Computed values

Na2Nb3S6Te in P-62m by PET-OMAD-S (machine-learned potential) → formation energy -1.17 eV per atom
K5NaSe3 in P-62m, under an applied pressure of 3 GPa by DFT-PBE → change in volume -17.26 %
CuInCl4 in C2/m by PBE+D3(BJ) → formation energy -0.90 eV per atom
HfSn3S8 in R-3m by DFT-PBE → volume 24.3 Å³ per atom
ScInN2 in R-3m by DFT-PBEsol → elastic constant C13 102.3 GPa, elastic constant C33 358.9 GPa, elastic constant C44 86.00 GPa
silicon dioxide in P6422 by DFT-r2SCAN → mean electron effective mass 0.52 electron masses [lab value: SiO2 (amorphous): electron mass 0.5 m_e (film, tunnelling effective mass, thermally grown thin oxide, Fowler-Nordheim tunnelling)]
wurtzite boron monophosphide, under an applied pressure of 5 GPa by DFT-PBEsol → lowest optical phonon at the zone centre (negative if imaginary) 207.4 cm⁻¹, mean electronic relative permittivity 9.259 [lab value: BP (zincblende, F-43m) at ambient pressure: electronic permittivity 8.6]
molybdenum mononitride in P63/mmc, [1-100]–[0001] shear strain: +1.8% by vdW-DF2 → density of states within about 0.2 eV of the Fermi level 0.459 states/eV per atom, energy relative to the unstrained cell 1.824 meV/atom, shear stress 2.863 GPa
magnesium hafnate in P4mm by DFT (LDA) → static dielectric constant 33.7
Sr2TiNbO6 in P4/mmm, +1.5% biaxial strain parallel to (001) by DFT-PBE → strain normal to the (001) plane -0.797 %
Zr4Co7Ge6 in Im-3m by DFT-PBEsol → volume 13.9 Å³ per atom
MgZnNI in R3m, under an applied pressure of 16 GPa by r²SCAN+SOC → volume 14.6 Å³ per atom